Computed values

optB88-vdW//rev-vdW-DF2 gives the dissociation of adsorbed CH3NHCH into adsorbed CH3NHC and H on Ru(10-11) (remark: the same calculation in rev-vdW-DF2 missed its lab check) a forward barrier Ea,fwd, referenced to the adsorbed reactant of 0.43 eV.

r2SCAN+rVV10 predicts that rock salt-type AlN:Ca,Hf (8.33% Ca, 8.33% Hf, relative to all cations) (fully relaxed Al40Ca4Hf4N48 supercell, one special quasi-random structure) has an effective CN of N of 5.6 and an average first-shell bond length of N of 2.066 Å.

PBE0-D3(BJ)/SMD//B3LYP-D4 predicts that hydrolysis of the Al–O bond in the Al2O3 cluster model Al(OH)F(H2O)-OAl(OH)2(H2O) by H2O in aqueous solution (microsolvated by 3 additional waters, hydrolysis in pure water) (remark: this method missed its lab check; includes the metal's uptake of water; the metal may hold too few waters; forms with a further bridge, which can be much lower, were left out) has a ΔGRC relative to isolated reactants (T = 25 °C) of -15.8 kJ/mol, a Gibbs energy of the transition state relative to the separated reactants (Al-O breaks and H transfer, 25 °C) of 17.0 kJ/mol and a Gibbs energy ΔG of the post-reactive complex relative to the reactants at infinite separation (25 °C) of -8.3 kJ/mol.

transition-state theory on rev-vdW-DF2//r2SCAN+rVV10 predicts that MoOCl4 adsorbed on a full inhibitor layer of 3-hexyne (bound by hexyne → C6H9* + ½ H2; 3.3 per nm²), less one molecule per cell, on clean Mo(110) (lateral cell area: 1.54 nm²) (remark: not checked against measurements; with estimated vibrations) has an Arrhenius Ea for molecular desorption at 400 °C of 4.14 eV, a log10 of the first-order rate constant for molecular desorption in s⁻¹ at 250 °C of -22.4, a log10 of the first-order rate constant for molecular desorption in s⁻¹ at 400 °C of -13.5 and a log10 of the first-order rate constant for molecular desorption in s⁻¹ at 550 °C of -7.8.

LAK ΔSCF on r2SCAN geometries predicts that an In atom (with a share of the trapped electrons; neighbours O at 2.18, 2.19, 2.23 and 2.56 Å; nearest metal In at 2.95 Å; 1.73 Å from the defect) at an O vacancy holding one H (charge -1; as H on metal; the missing O was bonded to 2 In and 1 Ga; nearest metals In at 1.7 Å, In at 1.8 Å, In at 2.1 Å, In at 3.0 Å and In at 3.6 Å) in amorphous In-Ga-Zn oxide (In:Ga:Zn = 4:1:1) (remark: not checked against measurements; a learned potential made the glass; it may ionize in a larger cell; metals trap two of the electrons, and in HSE06 such forms are almost never as stable as charge +1; without the cell's charged background, about 0.2 eV higher per unit of positive charge) has an EB(In 3d) − ⟨EB(In 3d, defect-free film)⟩ of -0.26 eV.

PBEsol + Boltzmann transport with a constant mean free path predicts that NbGe2 (P6222) (r2SCAN structure) (remark: the same calculation in r2SCAN missed its lab check) has a normal Hall coefficient at 295 K (low field along a, negative for n-type conduction) of 3.11 ×10⁻¹⁰ m³/C, an initial slope dρ_H/dB of the ordinary Hall resistivity at 295 K for B ∥ c (negative if electron-like) of 0.829 ×10⁻¹⁰ m³/C and an ordinary Hall effect (OHE) coefficient averaged over orientations at 295 K (weak field, negative for electrons) of 2.35 ×10⁻¹⁰ m³/C.

r2SCAN with semicore states gives an O atom (bonded to 2 In and 2 Ga at 1.89 to 2.40 Å) in amorphous mixed oxide of indium, gallium and zinc in the atomic proportions 2:1:1 (sample 1, generated by quenching, no defect introduced) (remark: such values missed their lab check; a learned potential made the glass) a C_Q(¹⁷O) of 3.59 MHz.

LAK on r2SCAN geometries predicts that an O atom (bonded to 2 Ga and 1 Zn; 2.77 Å from the defect) (the higher in coupling of 2 such) at an O vacancy holding one H (charge -1; as H on metal; the missing O was bonded to 1 In, 1 Ga and 1 Zn; nearest metals Ga at 1.7 Å, In at 2.1 Å, Zn at 2.5 Å, Ga at 2.9 Å and Ga at 3.1 Å) in amorphous mixed oxide of indium, gallium and zinc in the atomic proportions 1:2:1 (remark: such values missed their lab check; a learned potential made the glass; it may ionize in a larger cell; metals trap two of the electrons, and in HSE06 such forms are almost never as stable as charge +1) has a C_Q(¹⁷O) of 3.53 MHz.

HSE06 hybrid DFT predicts that hafnium-site indium (In_Hf) in tetragonal hafnium oxide (μi = μi(pure element) for every species) (remark: a hybrid suits this metal reservoir poorly; not checked against measurements) has a defect formation energy at mid-gap of 6.12 eV, a favoured charge state with the Fermi energy at the middle of the band gap of -1 e, a defect formation energy of the -1 charge state for EF at the valence band edge of 9.27 eV and a defect formation energy of the -3 charge state for EF at the valence band edge of 20.12 eV.

r2SCAN+rVV10 on rev-vdW-DF2 geometries gives an ordered monolayer of the carboxylic acid C9H18O2 (R-COOH → RCOO* + ½ H2, R = octyl) on bare W(110) (4.72 molecules per nm², 1 per cell) (remark: not checked against measurements) a reaction energy per molecule relative to the uncoated surface and gas-phase molecules (negative = favorable) of -2.89 eV and a substrate workfunction (WF) before SAM deposition of 5.02 eV.

ωB97M-V without VV10//ωB97X-D3(BJ) predicts that gaseous TiMeCl3 (name: trichloro(methyl)titanium) has a molecular dipole moment of 1.58 D.

ωB97M-V/SMD//B3LYP-D4 with no outer waters gives aqueous [CeF2(H2O)6]²⁺ (dodecahedral, singlet) a HOMO eigenvalue of -12.553 eV, an orbital energy of the possibly diffuse LUMO of -2.389 eV, a Gibbs energy of solvation in a continuum solvent of -1036.0 kJ/mol and a total dipole moment (COM origin) of 19.32 D.

ωB97M-V/SMD//B3LYP-D4 with no outer waters predicts that the [Cu(NH2OH)(H2O)5]2+ cation in aqueous media (octahedral, doublet, ligand bound by 1 amine N, protonated at O on N; ligand, in any protonation state: hydroxylamine) has a Wiberg bond index between Cu and the amine N of the ligand of 0.28, a lowest Cu–OH2 Wiberg bond index of 0.06 and a highest WBI among the Cu–H2O bonds of 0.17.

r2SCAN on r2SCAN+rVV10 geometries predicts that one H2O molecule in porous methylated silica glass (SiCOH) containing two CH3 groups per three Si (modeled by Si27C18O45H54) (remark: not checked against measurements; the glass is a bond-switching model) has an energy of solution at the energetically preferred site (w.r.t. the free gas, negative means bound, median of 5 model cells) of -0.36 eV.

RPBE//rev-vdW-DF2 predicts that the H adatom on Ru-precovered, Al-terminated RuAl(100) (22.3 Ru/nm²) (simulation cell of 1.07 nm² in the surface plane) (remark: the same calculation in rev-vdW-DF2 missed its lab check on clean surfaces; the surface itself rearranges; the layer rearranges into a lower form than its reference; the layer is metastable) has a formation energy referenced to gas-phase H2 of -0.26 eV and a ΔΔE_ads vs. clean surface (positive = weaker binding) of -0.10 eV.

LAK on r2SCAN geometries predicts that an O atom (bonded to 1 In and 3 Zn; 3.72 Å from the defect) at interstitial H (charge -1; as a hydroxyl; nearest metals Zn at 2.4 Å, Zn at 2.4 Å, In at 2.5 Å, In at 2.6 Å and Zn at 3.4 Å) in amorphous In-Zn oxide (In:Zn = 1:3) (remark: such values missed their lab check; a learned potential made the glass; it may ionize in a larger cell; metals trap two of the electrons, and in HSE06 such forms are almost never as stable as charge +1; the sign means little, as η is near 1) has a C_Q(¹⁷O) of -1.30 MHz.